First-principles data

Calculations on the Si(NH2)2(OH)-OSiH3 + H2F3⁻ reaction in water (Si–O cleavage, silicon oxynitride cluster model) (associative attack at 1 molar etchant, with 3 more water molecules included explicitly) with ωB97M-V/SMD//B3LYP-D4 (remark: this method missed its lab check; probably overstates the barrier, as another protonated group would leave first) yield a ΔE‡_elec(gas) contribution to ΔG‡ (25 °C) of 84.0 kJ/mol, a continuum solvation contribution to the Gibbs energy of activation at 25 °C of 16.8 kJ/mol, a zero-point energy contribution to the Gibbs free energy of activation at 25 °C of -6.4 kJ/mol, a thermal enthalpy term ΔH‡_therm of the Gibbs energy of activation at 25 °C of -1.2 kJ/mol and a −TΔ‡S (25 °C) of 3.3 kJ/mol. With HSE06-D3(BJ)//r²SCAN+rVV10, we obtain for the etch step (*N)2(*NH)Si(NH2) + HF(g) + HF(g) → (*N)2(*NH)SiF + HF(g) + NH3(g) (HF replacing NH2, with a second HF as the proton's relay) on amorphous Si3N4 with NH2 and NH surface densities of 4.3 and 4.3 nm⁻² (Si site with initial Si-N bond lengths of 1.71, 1.71, 1.81 and 1.85 Å, cleavage of the 1.71 Å bond, 1.16 nm² surface cell) (remark: not checked against measurements; its edge-sharing tetrahedra may be unusually reactive; one patch of a glass that a learned potential made; one site of one small amorphous model; the surface is metastable, as it has a lower form) a ΔE (separated reactants → separated products) of -0.89 eV. Calculations on an O atom (bonded to 1 Ga and 2 Zn; to 2 Ga and 1 Zn without the defect; 1.93 Å from the defect) at an O vacancy (charge +2; the missing O was bonded to 1 Ga and 3 Zn; nearest metals Zn at 2.2 Å, Ga at 2.3 Å, Zn at 2.5 Å, Zn at 2.6 Å and Ga at 3.1 Å) in non-crystalline In–Ga–Zn oxide with [In]:[Ga]:[Zn] = 1:3:6 with r²SCAN (remark: not checked against measurements; a learned potential made the glass; includes a lasting rearrangement of the glass; without the cell's charged background, about 0.2 eV higher per unit of positive charge; with the core hole its sign may differ) yield a ΔEB(O 1s, initial state) with respect to the pristine-film O average of -0.28 eV and an O 1s BE shift (initial state only, same atom, defective minus pristine) of -0.19 eV. With RPBE//rev-vdW-DF2, we obtain for the reaction NiCp(NO)* → Ni(cyclo[CCHCHCHCH])(NO)* + H* on Si-terminated NiSi2(111) precovered with 2.6 N(CH3)2 per nm² (1.15 nm² of surface per periodic cell) (remark: the barrier may be too low, as DFT didn't follow the whole path) an ETS relative to the gas-phase reactant of 2.47 eV.